Ga2AlPAs2 in Cm / DFT (r2SCAN) / orientationally averaged electronic relative permittivity ε_r,∞: 9.647 / directionally averaged long-wavelength refractive index: 3.106
Cs₂RbKClF₃ in Pm / DFT-PBEsol / orientationally averaged electronic relative permittivity ε_r,∞: 2.297 / directionally averaged long-wavelength refractive index: 1.516
Sr₃PbS₄ in Pmmm, at the lattice parameters of Sr₃PbSe₄ / GAM / orientationally averaged electronic relative permittivity ε_r,∞: 5.382 / directionally averaged long-wavelength refractive index: 2.320
LaAgCdAs₂ in P3m1, at the lattice parameters of LaAgCdP₂ / DFT-PBEsol (remark: doubtful) / orientationally averaged electronic relative permittivity ε_r,∞: 18.66 / directionally averaged long-wavelength refractive index: 4.320
chalcopyrite CuBSe₂, biaxially strained by +1% in the (001) plane / DFT-PBEsol (remark: doubtful) / orientationally averaged electronic relative permittivity ε_r,∞: 9.927 / directionally averaged long-wavelength refractive index: 3.151
ordered Rb₀.₇₅K₀.₂₅I in Cmmm / r²SCAN+D4 / orientationally averaged electronic relative permittivity ε_r,∞: 2.686 / directionally averaged long-wavelength refractive index: 1.639
Ba₂SnS₃ in C2/c / DFT-PBEsol / orientationally averaged electronic relative permittivity ε_r,∞: 6.904 / directionally averaged long-wavelength refractive index: 2.628
NaAuHPS₄ in P1 / DFT (r2SCAN) / orientationally averaged electronic relative permittivity ε_r,∞: 4.082 / directionally averaged long-wavelength refractive index: 2.020
CsLi₂LaI₆ in R3 / DFT (r2SCAN) / orientationally averaged electronic relative permittivity ε_r,∞: 3.587 / directionally averaged long-wavelength refractive index: 1.894 / optical anisotropy Δn (n_e − n_o): -0.021
GaSbSSe3 in P1 / r²SCAN+D3(BJ)-ATM / orientationally averaged electronic relative permittivity ε_r,∞: 6.356 / directionally averaged long-wavelength refractive index: 2.521
Hf₂ZrPbO₈ in I4̄ / DFT (r2SCAN) / orientationally averaged electronic relative permittivity ε_r,∞: 5.319 / directionally averaged long-wavelength refractive index: 2.306 / optical anisotropy Δn (n_e − n_o): -0.145
LuGaNb₂O₈ in Cm / DFT-PBEsol / orientationally averaged electronic relative permittivity ε_r,∞: 4.578 / directionally averaged long-wavelength refractive index: 2.140
Cs₂SnBrI₃ in Immm / DFT-PBEsol (remark: doubtful: two programs disagree under PBEsol) / orientationally averaged electronic relative permittivity ε_r,∞: 5.876 / directionally averaged long-wavelength refractive index: 2.424
Fr₂LuAgI₃Br₃ in Fmm2 / DFT-PBEsol / orientationally averaged electronic relative permittivity ε_r,∞: 4.302 / directionally averaged long-wavelength refractive index: 2.074
Cs2Na2OI2 in I4/mmm / DFT (r2SCAN) / orientationally averaged electronic relative permittivity ε_r,∞: 3.117 / directionally averaged long-wavelength refractive index: 1.766 / optical anisotropy Δn (n_e − n_o): 0.067
Na₂LaBiS₄ in P2/m / SOGGA / orientationally averaged electronic relative permittivity ε_r,∞: 6.699 / directionally averaged long-wavelength refractive index: 2.588